Calculated properties

r2SCAN+rVV10//rev-vdW-DF2 predicts that NH2 adsorbed on Rh(111) precovered with 2.0 CH2CHCH2 per nm² (1.01 nm² cell) (remark: the same calculation in rev-vdW-DF2 missed its lab check on clean surfaces; the slab's lower magnetic state isn't used) has a formation energy ΔE_f with respect to gaseous NH3 and H2 of -0.48 eV and a shift in adsorption energy vs. the clean surface (positive if weaker) of 0.09 eV.
r2SCAN+rVV10//rev-vdW-DF2 predicts that Al(hfac)I adsorbed on Al-terminated θ-CuAl2(001) (hfac: hexafluoroacetylacetonate) (remark: the same calculation in rev-vdW-DF2 missed its lab check) has a formation energy (against Al(s), HI(g), H2O(g), CH4(g), HF(g) and H2(g)) of 5.19 eV.
HSE gives the F-for-O substitution in amorphous In-Zn oxide with 1 In to every 3 Zn (E_F = E_C, relative to ½F2 and ½O2, O site bonded in the pristine host to Zn at 1.98, 2.03 and 2.04 Å and In at 2.06 Å) (remark: a learned potential made the glass; not checked against measurements; one site in one model) a charged-state formation energy (q = +1) of -1.55 eV.
rev-vdW-DF2 gives CH2C(CH2)CCH on CsCl-type RuSi(110) terminated by both Ru and Si (remark: this method missed its lab check) a formation energy ΔE_f with respect to gaseous CH4 and H2 of 5.89 eV.
r²SCAN gives one added water molecule (whole or as two hydroxyls) in amorphous In-Ga-Zn oxide (In:Ga:Zn = 3:2:1) (at a site beside a void where it rests at charge 0 as two hydroxyls, with O bonded to Ga at 1.85 Å, In at 2.07 Å, and O bonded to Ga at 1.98 Å, In at 2.22 Å, In at 2.53 Å, Fermi level at the conduction band minimum, against water vapour) (remark: a learned potential made the glass; not checked against measurements, and a related check on crystals missed; without dispersion; one site in one model) a charged-state formation energy (q = 0) of -0.81 eV.
optB88-vdW//rev-vdW-DF2 predicts that CH3C(C)C on Ru(0001) (remark: the same calculation in rev-vdW-DF2 missed its lab check) has a formation energy ΔE_f with respect to gaseous CH4 and H2 of 3.73 eV.
HISS predicts that O_i in amorphous InGaZnO4 with a low mass density of 5.24 g/cm³ (incorporated as peroxide when the defect charge is 0, one O forming bonds of 2.14 and 2.15 Å to In, the other of 2.04 Å to Zn and 2.28 Å to In, Fermi level at the CB minimum, chemical potential set by ½O2) (remark: a learned potential made the glass; not checked against measurements, and a related check on crystals missed; one site in one model; includes a lasting rearrangement of the glass) has a charged-state formation energy (q = -2) of -2.30 eV.
rev-vdW-DF2 predicts that CH3CHC(O)CCHC on Mo(110) (remark: this method missed its lab check) has a formation energy (gas-phase references: CH4, H2O, H2) of 4.35 eV.
rev-vdW-DF2 gives Mo(N(CH3)2)4(NH3) adsorbed on Mo/N-terminated β-Mo2N(001) (remark: this method missed its lab check; some starts fell apart, so it may be short-lived) a formation energy relative to Mo(s), CH4(g), NH3(g) and H2(g) of 4.85 eV.
rev-vdW-DF2 predicts that adsorbed CH3CH2CHC on Si-terminated Mo3Si(110) (remark: this method missed its lab check) has a formation energy ΔE_f with respect to gaseous CH4 and H2 of 3.15 eV.
r2SCAN+rVV10//rev-vdW-DF2 predicts that Si(CH3)3 on Pt(111) (remark: the same calculation in rev-vdW-DF2 missed its lab check) has a formation energy (gas-phase references: CH4, SiH4, H2) of -1.12 eV.
optB88-vdW//rev-vdW-DF2 predicts that CH3C/PtSi(011), Si-terminated, axes b < a < c (remark: the same calculation in rev-vdW-DF2 missed its lab check; the surface itself rearranges) has a formation energy ΔE_f with respect to gaseous CH4 and H2 of 2.39 eV.
HISS gives fluorine interstitial (F_i) in amorphous In-Zn oxide with In:Zn = 1:2 (fluoride site in the -1 state, F–cation distances 2.21 Å (In), 2.26 Å (In), 2.28 Å (Zn), E_F at the CB edge, w.r.t. ½F2) (remark: a learned potential made the glass; not checked against measurements; one site in one model) a charged-state formation energy (q = -1) of -3.50 eV.
rev-vdW-DF2 gives CN adsorbed on Al/Ni-terminated NiAl(110) (remark: this method missed its lab check) a formation energy (gas-phase references: CH4, NH3, H2) of 2.27 eV.
RPBE//rev-vdW-DF2 predicts that the SiI3 adsorbate on (021)-oriented C49 TiSi2 terminated by its Si plane (lattice constants a < c < b) (remark: the same calculation in rev-vdW-DF2 missed its lab check; the surface itself rearranges; an adsorbate has partly split; some starts fell apart, so it may be short-lived) has a formation energy (gas-phase references: HI, SiH4, H2) of -1.74 eV.
RPBE on r2SCAN geometries gives a single Ru vacancy in amorphous Ru70Ta30 (mean value over the sites sampled) (remark: not checked against measurements; a learned potential made the glass; sites were chosen for an easy hop of the host's atom) a ΔE_f relative to bulk ruthenium of 1.74 eV.
RPBE//rev-vdW-DF2 gives the CH(O)CHCHCHCH ring adsorbed on Cu(111) (remark: the same calculation in rev-vdW-DF2 missed its lab check) a formation energy (gas-phase references: H2O, CH4, H2) of 8.66 eV.
HSE06 (relaxed in HSE06) predicts that substitutional Cl at the O site in a-InGaZnO with In:Ga:Zn = 4:2:3 (mean over sites, E_F = E_c, versus ½Cl2 and ½O2) (remark: a learned potential made the glass; not checked against measurements) has a charged-state formation energy (q = +1) of 1.76 eV.
rev-vdW-DF2 predicts that Hf(MeCp)(NH3) adsorbed on Hf/N-terminated HfN(100) (remark: this method missed its lab check; the program warned about an electronic state) has a formation energy relative to Hf(s), CH4(g), NH3(g) and H2(g) of 4.84 eV.
r²SCAN gives a neutral C vacancy in WC [P-6m2] (remark: not checked against measurements) an E_f (diamond reference) of 2.64 eV.
optB88-vdW//rev-vdW-DF2 predicts that CH3O on the Al/Rh-terminated (110) surface of RhAl (remark: the same calculation in rev-vdW-DF2 missed its lab check) has a formation energy (gas-phase references: CH4, H2O, H2) of 0.14 eV.
r2SCAN+rVV10//rev-vdW-DF2 gives CH3CHCH3 on the N/Ti-terminated (100) surface of TiN (remark: the same calculation in rev-vdW-DF2 missed its lab check) a formation energy ΔE_f with respect to gaseous CH4 and H2 of 1.80 eV.
r2SCAN+rVV10//rev-vdW-DF2 gives SiClF on the Mo/Si-terminated (110) surface of tetragonal MoSi2 (remark: the same calculation in rev-vdW-DF2 missed its lab check) an energy of formation from HF(g), SiH4(g), HCl(g) and H2(g) of -2.92 eV.
DD-PBE0 gives oxygen interstitial (O_i) in amorphous In-Zn oxide with In:Zn = 1:1 (at a site where it rests at charge 0 as a peroxide ion, with O bonded to Zn at 2.01 Å, Zn at 2.09 Å, In at 2.22 Å, and O bonded to In at 2.15 Å, In at 2.46 Å, Fermi level at the conduction band minimum, against ½O2) (remark: a learned potential made the glass; not checked against measurements, and a related check on crystals missed; one site in one model) a charged-state formation energy (q = 0) of 0.82 eV and a charged-state formation energy (q = -2) of -1.34 eV.